Calculated properties

An ordered monolayer of the amine C10H6F17N (R-NH2 → RNH2*, R = 1H,1H,2H,2H-perfluorodecyl) on pristine (111) face of Cu$_{2}$O was studied in optB88-vdW on rev-vdW-DF2 geometries (remark: not checked against measurements; a non-stoichiometric surface may be more stable; a small difference, which magnifies errors; at one density or more, includes a rearrangement of the surface; at one density or more, the reference surface relaxed to a lower form), where its differential reaction energy per molecule from 1.61 to 2.15 molecules/nm² (negative = favorable) equals -2.2 eV.
An ordered monolayer of the sulfonic acid C6H6O3S (R-SO3H → RSO3* + H*, R = phenyl, H* on a surface anion) on clean (001) surface of monoclinic ZrO$_{2}$ was studied in r2SCAN+rVV10 on rev-vdW-DF2 geometries (remark: not checked against measurements; the surface may rebuild to a lower form; a small difference, which magnifies errors; at one density or more, includes a rearrangement of the surface), where its differential reaction energy per molecule from 2.48 to 3.73 molecules/nm² (negative = favorable) equals -2.6 eV.
An ordered monolayer of the aminosilane C12H29NSi (O-H* + R-SiMe2(NMe2) → O-SiMe2R* + HNMe2, R = octyl) on hydroxylated rutile SnO2(110), with 4.7 terminal OH and 4.7 bridging OH per nm² was studied in BEEF-vdW on rev-vdW-DF2 geometries (remark: not checked against measurements; sensitive to the slab's thickness; a small difference, which magnifies errors), where its differential reaction energy per molecule from 2.33 to 3.11 molecules/nm² (negative = favorable) equals 1.5 eV.
An ordered monolayer of the thiol C11H24OS (R-SH → RS* + H*, R = 11-hydroxyundecyl, H* on a surface anion) on clean rutile TiO$_{2}$ (110) surface was studied in rev-vdW-DF2 (remark: not checked against measurements; sensitive to the slab's thickness; a small difference, which magnifies errors; at one density or more, protons moved, so the layer isn't quite the equation's product), where its differential reaction energy per molecule from 2.61 to 3.49 molecules/nm² (negative = favorable) equals -1.9 eV.
An ordered monolayer of the phosphonic acid C18H39O3P (R-PO(OH)2 → RPO3H* + H*, R = octadecyl, H* on a surface anion) on pristine (10$\bar{1}$0) face of AlN was studied in r2SCAN+rVV10 on rev-vdW-DF2 geometries (remark: not checked against measurements; a small difference, which magnifies errors; at one density or more, protons moved, so the layer isn't quite the equation's product), where its differential reaction energy per molecule from 2.59 to 3.24 molecules/nm² (negative = favorable) equals -8.6 eV.
Within BEEF-vdW on rev-vdW-DF2 geometries, an ordered monolayer of the sulfonic acid C8H18O3S (R-SO3H → RSO3* + H*, R = octyl, H* on a surface anion) on bare rutile GeO2(110) (remark: not checked against measurements; sensitive to the slab's thickness; a small difference, which magnifies errors) is found to have a differential reaction energy per molecule from 2.80 to 3.74 molecules/nm² (negative = favorable) of -0.9 eV.
An ordered monolayer of the aminosilane C8H21NSi (O-H* + R-SiMe2(NMe2) → O-SiMe2R* + HNMe2, R = butyl) on Si(111), with one OH on each top Si atom was studied in optB88-vdW on rev-vdW-DF2 geometries (remark: not checked against measurements; a small difference, which magnifies errors), where its differential reaction energy per molecule from 2.23 to 2.61 molecules/nm² (negative = favorable) equals -1.2 eV and its differential reaction energy per molecule from 2.61 to 3.13 molecules/nm² (negative = favorable) equals 0.8 eV.
Within r2SCAN+rVV10 on rev-vdW-DF2 geometries, an ordered monolayer of the carboxylic acid C5H10O2 (R-COOH → RCOO* + ½ H2, R = butyl) on clean iridium (111) surface (remark: not checked against measurements; a thicker slab probably binds a little more strongly; a small difference, which magnifies errors) is found to have a differential reaction energy per molecule from 3.93 to 4.49 molecules/nm² (negative = favorable) of -1.3 eV and a differential reaction energy per molecule from 4.49 to 5.24 molecules/nm² (negative = favorable) of -1.1 eV.
Within optB88-vdW on rev-vdW-DF2 geometries, an ordered monolayer of the aminosilane C11H19NSi (O-H* + R-SiMe2(NMe2) → O-SiMe2R* + HNMe2, R = benzyl) on 4H-SiC(0001) slab whose top Si atoms each carry one OH (remark: not checked against measurements; on the hexagonally stacked one of this polytype's two terraces; a small difference, which magnifies errors) is found to have a differential reaction energy per molecule from 2.04 to 2.44 molecules/nm² (negative = favorable) of 0.3 eV and a differential reaction energy per molecule from 2.44 to 3.05 molecules/nm² (negative = favorable) of -1.4 eV.
An ordered monolayer of the phosphonic acid C18H39O3P (R-PO(OH)2 → RPO3H* + H*, R = octadecyl, H* on a surface anion) on bare hexagonal La$_{2}$O$_{3}$(0001) was studied in optB88-vdW on rev-vdW-DF2 geometries (remark: not checked against measurements; a small difference, which magnifies errors; at one density or more, protons moved, so the layer isn't quite the equation's product; at one density or more, includes a rearrangement of the surface), where its differential reaction energy per molecule from 2.99 to 3.74 molecules/nm² (negative = favorable) equals -5.4 eV and its differential reaction energy per molecule from 3.74 to 4.99 molecules/nm² (negative = favorable) equals -0.5 eV.
Within r2SCAN+rVV10 on rev-vdW-DF2 geometries, an ordered monolayer of the phosphonic acid C6H7O3P (R-PO(OH)2 → RPO3H* + ½ H2, R = phenyl) on clean nickel (111) surface (remark: not checked against measurements; a small difference, which magnifies errors) is found to have a differential reaction energy per molecule from 3.21 to 3.85 molecules/nm² (negative = favorable) of -3.1 eV and a differential reaction energy per molecule from 3.85 to 4.81 molecules/nm² (negative = favorable) of -1.5 eV.
An ordered monolayer of the alcohol C4H10O (R-OH → RO* + H*, R = butyl, H* on a surface anion) on pristine (110) face of RuO$_{2}$ was studied in optB88-vdW on rev-vdW-DF2 geometries (remark: not checked against measurements; r2SCAN+rVV10's magnetism here may be an artefact; a small difference, which magnifies errors; at one density or more, without spin, though the layer may be magnetic), where its differential reaction energy per molecule from 2.55 to 3.40 molecules/nm² (negative = favorable) equals -1.3 eV.
An ordered monolayer of the sulfonic acid C4H10O3S (R-SO3H → RSO3* + ½ H2, R = butyl) on clean gold (111) surface was studied in rev-vdW-DF2 (remark: not checked against measurements; without the herringbone reconstruction; a small difference, which magnifies errors), where its differential reaction energy per molecule from 3.43 to 3.92 molecules/nm² (negative = favorable) equals -0.9 eV and its differential reaction energy per molecule from 3.92 to 4.58 molecules/nm² (negative = favorable) equals -0.5 eV.
Within BEEF-vdW on rev-vdW-DF2 geometries, an ordered monolayer of the phosphonic acid C8H19O3P (R-PO(OH)2 → RPO3H* + ½ H2, R = octyl) on bare Cu(110) (remark: not checked against measurements; a thicker slab binds a little more weakly; a small difference, which magnifies errors) is found to have a differential reaction energy per molecule from 3.19 to 3.72 molecules/nm² (negative = favorable) of -2.5 eV and a differential reaction energy per molecule from 3.72 to 4.46 molecules/nm² (negative = favorable) of -1.8 eV.
Within BEEF-vdW on rev-vdW-DF2 geometries, an ordered monolayer of the amine C12H27N (R-NH2 → RNH2*, R = dodecyl) on bare tetragonal SrTiO3(001), SrO-ended (remark: not checked against measurements; a small difference, which magnifies errors) is found to have a differential reaction energy per molecule from 3.30 to 4.95 molecules/nm² (negative = favorable) of -1.3 eV.
An ordered monolayer of the carboxylic acid C12H24O3 (R-COOH → RCOO* + ½ H2, R = 11-hydroxyundecyl) on clean molybdenum (110) surface was studied in rev-vdW-DF2 (remark: not checked against measurements; a small difference, which magnifies errors; at one density or more, a carboxylate has bent over, and binds through its carbon too), where its differential reaction energy per molecule from 4.09 to 4.77 molecules/nm² (negative = favorable) equals -3.3 eV.
An ordered monolayer of the carboxylic acid C7H5F9O2 (R-COOH → RCOO* + ½ H2, R = 1H,1H,2H,2H-perfluorohexyl) on bare RuAl(110) was studied in optB88-vdW on rev-vdW-DF2 geometries (remark: not checked against measurements; r2SCAN+rVV10's magnetism here may be an artefact; a small difference, which magnifies errors), where its differential reaction energy per molecule from 2.28 to 2.66 molecules/nm² (negative = favorable) equals -1.7 eV and its differential reaction energy per molecule from 2.66 to 3.19 molecules/nm² (negative = favorable) equals -2.3 eV.
Within optB88-vdW on rev-vdW-DF2 geometries, an ordered monolayer of the phosphonic acid C8H19O3P (R-PO(OH)2 → RPO3H* + ½ H2, R = octyl) on bare CoSi2(111), ending in a Si-Co-Si trilayer (remark: not checked against measurements; a small difference, which magnifies errors; at one density or more, a packing that reacted further is lower, so the layer may not last; at one density or more, a proton has passed between the heads, so the equation gives their average form; at one density or more, includes a rearrangement of the surface) is found to have a differential reaction energy per molecule from 3.28 to 4.10 molecules/nm² (negative = favorable) of -3.2 eV.
An ordered monolayer of the carboxylic acid C7HF5O2 (R-COOH → RCOO* + ½ H2, R = pentafluorophenyl) on clean cobalt (0001) surface was studied in r2SCAN+rVV10 on rev-vdW-DF2 geometries (remark: not checked against measurements; a small difference, which magnifies errors), where its differential reaction energy per molecule from 2.72 to 3.17 molecules/nm² (negative = favorable) equals -2.8 eV and its differential reaction energy per molecule from 3.17 to 3.81 molecules/nm² (negative = favorable) equals -2.1 eV.
An ordered monolayer of the silanetriol C10H7F17O3Si (O-H* + R-Si(OH)3 → O-Si(OH)2R* + H2O, R = 1H,1H,2H,2H-perfluorodecyl) on α-quartz SiO2(10-10) with 7.6 vicinal silanols per nm² was studied in optB88-vdW on rev-vdW-DF2 geometries (remark: not checked against measurements; the silanes aren't cross-linked; a small difference, which magnifies errors), where its differential reaction energy per molecule from 2.55 to 3.82 molecules/nm² (negative = favorable) equals -2.0 eV.
An ordered monolayer of the thiol C6H6S (R-SH → RS* + ½ H2, R = phenyl) on clean tungsten (110) surface was studied in optB88-vdW on rev-vdW-DF2 geometries (remark: not checked against measurements; a small difference, which magnifies errors; at one density or more, a ring has leant over, and binds through its carbons), where its differential reaction energy per molecule from 3.54 to 4.04 molecules/nm² (negative = favorable) equals -1.5 eV and its differential reaction energy per molecule from 4.04 to 4.72 molecules/nm² (negative = favorable) equals -3.2 eV.
Within rev-vdW-DF2, an ordered monolayer of the thiol C2H6S (R-SH → RS* + ½ H2, R = ethyl) on clean platinum (111) surface (remark: not checked against measurements; a small difference, which magnifies errors) is found to have a differential reaction energy per molecule from 3.75 to 4.28 molecules/nm² (negative = favorable) of -1.4 eV and a differential reaction energy per molecule from 4.28 to 5.00 molecules/nm² (negative = favorable) of -1.3 eV.
An ordered monolayer of the carboxylic acid C13H23F3O2 (R-COOH → RCOO* + H*, R = 12,12,12-trifluorododecyl, H* on a surface anion) on pristine (10$\bar{1}$0) surface of wurtzite ZnO was studied in rev-vdW-DF2 (remark: not checked against measurements; a small difference, which magnifies errors), where its differential reaction energy per molecule from 2.39 to 2.98 molecules/nm² (negative = favorable) equals -3.5 eV and its differential reaction energy per molecule from 2.98 to 3.98 molecules/nm² (negative = favorable) equals -2.2 eV.
An ordered monolayer of the thiol C8H18S (R-SH → RS* + H*, R = octyl, H* on a surface anion) on bare α-Al2O3(1-102) was studied in optB88-vdW on rev-vdW-DF2 geometries (remark: not checked against measurements; a small difference, which magnifies errors), where its differential reaction energy per molecule from 2.74 to 4.11 molecules/nm² (negative = favorable) equals -2.7 eV.
An ordered monolayer of the carboxylic acid C3H6O2 (R-COOH → RCOO* + H*, R = ethyl, H* on a surface anion) on pristine (10$\bar{1}$0) face of GaN was studied in optB88-vdW on rev-vdW-DF2 geometries (remark: not checked against measurements; a small difference, which magnifies errors), where its differential reaction energy per molecule from 2.43 to 3.04 molecules/nm² (negative = favorable) equals -3.8 eV and its differential reaction energy per molecule from 3.04 to 4.06 molecules/nm² (negative = favorable) equals -2.5 eV.
An ordered monolayer of the phosphonic acid C4H11O3P (R-PO(OH)2 → RPO3H* + ½ H2, R = butyl) on bare θ-TaN(0001), ending in Ta was studied in optB88-vdW on rev-vdW-DF2 geometries (remark: not checked against measurements; the uncoated surface has a lower, rebuilt form; a small difference, which magnifies errors; at one density or more, a head's P has sunk onto the metal, so it's no plain phosphonate; at one density or more, a proton has passed between the heads, so the equation gives their average form), where its differential reaction energy per molecule from 3.84 to 4.48 molecules/nm² (negative = favorable) equals -2.5 eV.